DFT results

Calculations on the ligand transfer F* + SiCl4 → Cl* + SiFCl3, which hands Cl to a top La atom (originally bonded to 9 F; already with 1 Cl in place of as many F) on (0001) LaF3 surface (A = 1.33 nm² per surface cell) with rev-vdW-DF2//r²SCAN+rVV10 (remark: not checked against measurements; other bonds change too) yield a reaction energy (from the separated reactants to the separated products) of -0.50 eV, a reaction energy (from the separated reactants to the adsorbed products, before desorption) of -1.00 eV and a desorption energy of the gaseous product of 0.50 eV.
With optB88-vdW//rev-vdW-DF2, we obtain for SiH3CH3(a) → SiH2CH3(a) + H(a) on the Si-terminated (111) face of CoSi2 (remark: not checked against measurements) a reaction energy (each species adsorbed separately) of -0.78 eV.
Calculations on CH3CH(ads) → CH3C(ads) + H(ads) on the Ir(211) surface with rev-vdW-DF2 (remark: not checked against measurements) yield a reaction energy (each species adsorbed separately) of -0.57 eV.
With r²SCAN+rVV10//rev-vdW-DF2, we obtain for CH3CO(ads) → CH3C(ads) + O(ads) on the Ru(10-15) surface (remark: not checked against measurements) a reaction energy (each species adsorbed separately) of -1.05 eV.
With r²SCAN+rVV10, we obtain for the reaction Cl* + H* → HCl(g) (recombinative desorption) at neighbouring atoms of two dimers in one row (Si-Cl and Si-H) on otherwise bare Si(001)-2×1 with one Sn atom in the nearest like top site that isn't bonded to the site (lateral cell area of 2.36 nm²) (remark: not checked against measurements; a state with two lone dangling bonds may have a lower, spin-polarized form) a reaction energy (to the separated products) of 2.76 eV, a reaction energy (to the adsorbed products, before desorption) of 2.37 eV and a desorption energy of the gaseous product of 0.39 eV.
Calculations on the loss of one H atom from adsorbed CH3N to the Al/Ir-terminated IrAl(110) surface, leaving CH2N* and H* with r²SCAN+rVV10//rev-vdW-DF2 (remark: not checked against measurements) yield a reaction energy (each species adsorbed separately) of -0.39 eV.
With ωB97M-V//r²SCAN+rVV10, we obtain for the reaction O-H* + O-Si(SiCl3)Cl2* → (O)2Si(SiCl3)Cl* + HCl (later ligand exchange; following O-H* + Si2Cl6 → O-Si(SiCl3)Cl2* + HCl; the grafted Si is bonded to one O of the surface; SiCl3 = trichlorosilyl) on amorphous SiO2 with 4.1 OH per nm² (1.45 nm² cell) (remark: not checked against measurements; may be largely strain; one patch of a glass that a learned potential made) a reaction energy (to the separated products) of 1.01 eV, a reaction energy (to the adsorbed products, before desorption) of 0.73 eV and a desorption energy of the gaseous product of 0.27 eV.
With rev-vdW-DF2//r²SCAN+rVV10, we obtain for the reaction Hhfac → hfac* + H* (by O-H scission; Hhfac = hexafluoroacetylacetone (enol)) on OH-terminated amorphous HfO2 (6.7 OH nm⁻²) (slab cell with a surface area of 1.19 nm²) (remark: not checked against measurements; one patch of a glass that a learned potential made) a reaction energy (from the separated reactants to the adsorbed products) of -1.44 eV.
With PBE0-D3(BJ) on r²SCAN+rVV10 geometries, we obtain for the reaction Si-C + H2O → Si-OH + H-C of one molecule with one Si-C bond in amorphous Si40C44H60 (SiC:H, [H] = 42 at.%) (attack at Si in 4-fold C coordination, breaking a typical 1.88 Å bond to C, which has 2 H and 2 Si nearest neighbors and bond angles of 107°, 108° and 111° with that bond) (remark: the same calculation in r2SCAN+rVV10 missed its lab check on reaction energies; the glass is a bond-switching model) a reaction energy (from the free gas and the empty glass, negative if favourable) of 0.58 eV.
With RPBE//rev-vdW-DF2, we obtain for the reaction SiF3I* → SiF3* + I* on Ni/Si-terminated NiSi(111) (remark: not checked against measurements) a reaction energy (each species adsorbed separately) of -1.40 eV.
With optB88-vdW//rev-vdW-DF2, we obtain for splitting of Co(CH2CHCH2)(CO)* into co-products Co(CO)* and CH2CHCH2* on the (0001) face of cobalt (remark: this method puts whole depositions too far uphill) a reaction energy (each species adsorbed separately) of 0.06 eV.
With rev-vdW-DF2//r²SCAN+rVV10, we obtain for the reaction N-H* + Hf(MeCp)2Me(OMe) → N-Hf(MeCp)2(OMe)* + CH4 (Hf(MeCp)2Me(OMe) = methoxo(methyl)bis(methylcyclopentadienyl)hafnium) at a full inhibitor layer of acetylacetone (enol) (bound by Hacac + NH2* → C5H7O2* + NH3; 3.4 per nm²), less one molecule per cell, on amorphous Si3N4 film surface with NH2 and NH site densities of 4.3 and 4.3 nm⁻², respectively (slab cell with a surface area of 1.16 nm²) (remark: not checked against measurements; its edge-sharing tetrahedra may be unusually reactive; one patch of a glass that a learned potential made; the slab has a lower form) a reaction energy (from the separated reactants to the adsorbed products) of 0.47 eV.
With rev-vdW-DF2, we obtain for the reaction Mo(N(CH3)2)2* + H* → Mo(N(CH3)2)* + HN(CH3)2* on Mo(321) (remark: this method puts whole depositions too far uphill) a reaction energy (each species adsorbed separately) of 0.79 eV.
Calculations on the reaction TiH(NH2)* → Ti(NH2)* + H* on N/Ti-terminated TiN(100) with r²SCAN+rVV10//rev-vdW-DF2 (remark: this method puts whole depositions too far uphill) yield a reaction energy (each species adsorbed separately) of 1.27 eV.
Calculations on the reaction O-H* + O-HfCl3* → (O)2HfCl2* + HCl (later ligand exchange; following O-H* + HfCl4 → O-HfCl3* + HCl; the grafted Hf is bonded to two O and one OH of the surface) on hydroxylated monoclinic ZrO2(-111), with 4.5 bridging OH per nm² (1.33 nm² cell) with ωB97M-V//r²SCAN+rVV10 (remark: not checked against measurements) yield a reaction energy (to the separated products) of 2.27 eV, a reaction energy (to the separated products, at the best site found) of 2.06 eV, a reaction energy (to the adsorbed products, before desorption) of 1.71 eV and a desorption energy of the gaseous product of 0.56 eV.
With rev-vdW-DF2, we obtain for TiBr2* ⟶ TiBr* + Br* at the Al-terminated (110) facet of γ-phase TiAl (remark: this method puts whole depositions too far uphill) a reaction energy (each species adsorbed separately) of 0.72 eV.
Calculations on the etch step (*NH)2(*O)Si(OH) + HF(g) → (*NH)(*O)SiF(OH) + *NH2 (HF breaking the Si-N back bond, with a neighbouring group of the surface as the proton's relay) on amorphous Si2N2O with 1.7 NH2, 3.4 OH and 3.4 NH per nm² (at the Si that starts bonded to O at 1.62, O at 1.66, N at 1.70 and N at 1.73 Å, whose 1.70 Å bond breaks, 1.18 nm² cell) with rev-vdW-DF2//r²SCAN+rVV10 (remark: not checked against measurements; its edge-sharing tetrahedra may be unusually reactive; one patch of a glass that a learned potential made; one site of one small amorphous model; the surface is metastable, as it has a lower form) yield a reaction energy (from the separated reactants to the product) of 0.51 eV.
Calculations on the reaction CCN* → C2* + N* on Si-terminated Mo3Si(110) with optB88-vdW//rev-vdW-DF2 (remark: not checked against measurements) yield a reaction energy (each species adsorbed separately) of -0.05 eV.
With ωB97M-V//r²SCAN+rVV10, we obtain for the reaction GeH4(g) + H* → GeH3* + H2(g) (exchange with a surface group; the molecule's Ge atom gives one of its own H atoms to the leaving group, and takes the surface's) at a surface Si atom on H-covered Si0.75Ge0.25(001)-(2×1) under −1.0% epitaxial strain, commensurate with Si (lateral cell area of 2.36 nm²) (remark: not checked against measurements; one random arrangement of the alloy; other bonds change too) a reaction energy (from the separated reactants to the separated products) of -0.25 eV, a reaction energy (from the separated reactants to the adsorbed products, before desorption) of -0.31 eV and a desorption energy of the gaseous product of 0.06 eV.
With RPBE//rev-vdW-DF2, we obtain for the Langmuir–Hinshelwood step F* + Si2H6* → SiH3SiH2* + HF* over silicon-terminated C49-TiSi2(021) (a < c < b cell) (remark: not checked against measurements) a reaction energy (each species adsorbed separately) of 0.31 eV.
With optB88-vdW//rev-vdW-DF2, we obtain for splitting of AlH3(N(CH3)3)* into AlH3* and N(CH3)3* on the Al/Co termination of CoAl(110) (remark: this method puts whole depositions too far uphill) a reaction energy (each species adsorbed separately) of 0.28 eV.
Calculations on the reaction Al(CH3)2Cl* + RhCl(CO)2* → Al(CH3)2Cl2* + Rh(CO)2* on the Al/Rh-terminated RhAl(110) surface with optB88-vdW//rev-vdW-DF2 (remark: this method puts whole depositions too far uphill) yield a reaction energy (each species adsorbed separately) of -0.44 eV.
With RPBE//r²SCAN+rVV10, we obtain for the reaction MoOCl4 → MoOCl3* + Cl* on clean Ta(110) surface (slab cell with a surface area of 1.23 nm²) (remark: not checked against measurements; other bonds change too) a reaction energy (from the separated reactants to the adsorbed products, with the surface annealed) of -6.36 eV.
Calculations on SiCl3CH3 dissociation into CH3 and SiCl3 on the Si-terminated (011) surface of PtSi (lattice axes b < a < c) with r²SCAN+rVV10//rev-vdW-DF2 (remark: not checked against measurements) yield a reaction energy (each species adsorbed separately) of -1.55 eV.
Calculations on the surface reaction c-C6(ads) → chain-C6(ads) on Al3Ta(110) with Al termination (chain-C6: a chain of bare carbon atoms, ring-C6: a ring of bare carbon atoms) with rev-vdW-DF2 (remark: not checked against measurements) yield a reaction energy (each species adsorbed separately) of -0.74 eV.
Calculations on the reaction N-H* + Ru(EtCp)(NC4H4) → N-Ru(EtCp)* + pyrrole (Ru(EtCp)(NC4H4) = (ethylcyclopentadienyl)(pyrrolyl)ruthenium) on AlN(0001) surface terminated by NH2 on three quarters of the top Al and by NH3 on the remaining quarter (slab cell with a surface area of 1.00 nm²) with HSE06-D3(BJ)//r²SCAN+rVV10 (remark: not checked against measurements; the polar slab has an unscreened field) yield a reaction energy (from the separated reactants to the separated products, with the surface annealed) of 0.89 eV.
Calculations on the reaction Si-O + NH3 → Si-NH2 + H-O of one molecule with one Si-O bond in organosilica glass (SiCOH) with Si:CH3 = 3:2 (model composition Si27C18O45H54) (r(Si–O) = 1.63 Å, θ(Si–O–Si) = 138°, one bond selected for low E_product, attacked Si CN = 3 (O) + 1 (C), leaving O CN = 2 (Si)) with PBE0-D3(BJ) on r²SCAN+rVV10 geometries (remark: the same calculation in r2SCAN+rVV10 missed its lab check on reaction energies; the glass is a bond-switching model) yield a reaction energy (from the free gas and the empty glass, negative if favourable) of 0.05 eV.
With r²SCAN+rVV10//rev-vdW-DF2, we obtain for the reaction CNH2* → CNH* + H* on Al/Ni-terminated NiAl(110) (remark: not checked against measurements) a reaction energy (each species adsorbed separately) of -0.32 eV.
Calculations on the adsorbate reaction NH* + O* ⟶ OH* + N* on the (111) surface of copper with RPBE//rev-vdW-DF2 (remark: not checked against measurements) yield a reaction energy (each species adsorbed separately) of 0.69 eV.
Calculations on the reaction acac* → CH3C(O)CHC(CH2)O* + H* on Si-terminated NiSi2(111) (acac: acetylacetonate) with r²SCAN+rVV10//rev-vdW-DF2 (remark: not checked against measurements) yield a reaction energy (each species adsorbed separately) of -0.05 eV.
With r²SCAN+rVV10, we obtain for the reaction Si-H + CH3OH → Si-OCH3 + H2 of one molecule with one Si-H bond in a-SiCN:H with 39 at.% H (modeled as Si36N22C28H54) (lowest value found among bonds of this type) (remark: this method missed its lab check on reaction energies; the glass is a bond-switching model) a reaction energy (from the free gas and the empty glass, with the by-product removed to the gas, negative if favourable) of -1.27 eV.
Calculations on the ligand transfer F* + Al(CH3)3 → CH3* + AlF(CH3)2, which hands CH3 to a top Ga atom (originally bonded to 3 F and 2 O) on fluorinated β-phase Ga2O3(010) with 11.6 F per square nanometre (A = 1.37 nm² per surface cell) with r²SCAN+rVV10 (remark: not checked against measurements; the surface is metastable, as it has a lower form) yield a reaction energy (from the separated reactants to the separated products) of -1.12 eV, a reaction energy (from the separated reactants to the adsorbed products, before desorption) of -2.93 eV and a desorption energy of the gaseous product of 1.81 eV.